DFT results

monoclinic ScTaS4 (scandium tantalum sulfide) (No. 10), mobile holes (h⁺)
functional: HSE06 with spin–orbit coupling
thermopower at 600 K for a doping level of 1e+18 cm⁻³: 606 uV/K
thermopower at 600 K for a doping level of 1e+19 cm⁻³: 442 uV/K
thermopower at 600 K for a doping level of 1e+20 cm⁻³: 249 uV/K
thermopower at 600 K for a doping level of 1e+21 cm⁻³: 87 uV/K

monoclinic VMn2SbO6 (No. 14)
functional: r2SCAN+U and HSE06
static dielectric constant: 24

tetragonal Cd2TeSe (No. 115)
functional: HSE06 with spin–orbit coupling
Seebeck coefficient at zero doping and T = 600 K: -669 uV/K
Seebeck coefficient at zero doping and T = 900 K: -443 uV/K

double perovskite WMnCa2O6
functional: r2SCAN+U and HSE06
vibrational frequency with the highest IR intensity: 564 1/cm
IR intensity of the most intense mode: 1224 km/mol
total infrared intensity: 10878 km/mol
wavenumber of the highest-lying longitudinal polar phonon: 746 1/cm